{"compound": "bare Mo(110) versus amorphous SiO2 with 4.1 OH per nm²", "system": "initial uptake of triethylaluminium after the inhibitor aniline (100 Pa; a layer with a one-molecule gap in each cell wherever it stays), precursor at 10 Pa", "method": "transition-state theory on r2SCAN+rVV10 (no better than guessing on published processes)", "remark": "this method missed its lab check on sticking probabilities; first steps on ideal surfaces, not a film's selectivity; one patch of a glass that a learned potential made; the slab has a lower form; this approach missed its lab check on selectivity; uptake on Mo(110) may be too high", "base-10 logarithm of the uptake rate on Mo(110) relative to SiO2 at 150 °C": 0.0, "base-10 logarithm of the uptake rate on Mo(110) relative to SiO2 at 250 °C": 0.0}